DFT results

## O_i point defect near the interface of a-HfO<sub>2</sub> on a-Al<sub>2</sub>O<sub>3</sub>, interface 1, depth 5.8 Å into a-HfO<sub>2</sub>, CN(Hf) = 3 and CN(O) = 1 for charge +2, CN(Hf) = 4 for charge -2
HISS results
remark: one site in one model; a metastable level in HSE06; the same calculation in HSE06 missed its lab check
thermodynamic charge-state transition energy (+2/+1) measured from the valence band top of amorphous HfO<sub>2</sub>: 1.78 eV
thermodynamic charge-state transition energy (+1/0) measured from the valence band top of amorphous HfO<sub>2</sub>: 1.37 eV

## near-interfacial As vacancy in the HfO<sub>2</sub>/GaAs(001) heterostructure (Ga-terminated substrate), d = 7.6 Å from interface 1 on the GaAs side, upper GaAs (001) face with cation termination contacting HfO<sub>2</sub>, 4×Ga coordination
HSE06 results
remark: one site in one model; one charge is only metastable; this method missed its lab check
thermodynamic charge-state transition energy (+3/+1) measured from the valence band top of amorphous HfO<sub>2</sub>: 1.92 eV
E<sub>c</sub> − E(+3/+1), amorphous HfO<sub>2</sub>: 3.64 eV
+2/+1 trap level above the GaAs valence band edge: -0.45 eV
trap level (+2/+1) below E<sub>C</sub> of GaAs: 1.70 eV
thermodynamic charge-state transition energy (+2/+1) measured from the valence band top of amorphous HfO<sub>2</sub>: 1.70 eV
E<sub>c</sub> − E(+2/+1), amorphous HfO<sub>2</sub>: 3.86 eV

## oxygen vacancy (V_O) close to the interface between amorphous HfO<sub>2</sub> and amorphous SiO<sub>2</sub>, a-HfO<sub>2</sub> side of interface 1, d = 2.0 Å
r2SCAN results
remark: one site in one model; the defect moves or rebonds away from this site; a lower structure may be missing; the same calculation in HSE06 missed its lab check
thermodynamic charge-state transition energy (+2/0) measured from the valence band top of amorphous HfO<sub>2</sub>: 3.28 eV

## gallium vacancy near the interface of HfO<sub>2</sub> with the (0001) surface of GaN, GaN side of interface 2, the N-face (000-1) of GaN facing HfO<sub>2</sub>, 1.6 Å in, 4 N neighbours
HSE06 results
remark: one site in one model; includes a wider rearrangement of the stack; not converged with the cell's size; this method missed its lab check
thermodynamic charge-state transition energy (+1/0) measured from the valence band top of amorphous HfO<sub>2</sub>: 2.56 eV
E<sub>c</sub> − E(+1/0), amorphous HfO<sub>2</sub>: 2.99 eV
0/-1 trap level above the GaN valence band edge: 2.36 eV
trap level (0/-1) below E<sub>C</sub> of GaN: 0.85 eV
thermodynamic charge-state transition energy (0/-1) measured from the valence band top of amorphous HfO<sub>2</sub>: 3.03 eV
E<sub>c</sub> − E(0/-1), amorphous HfO<sub>2</sub>: 2.52 eV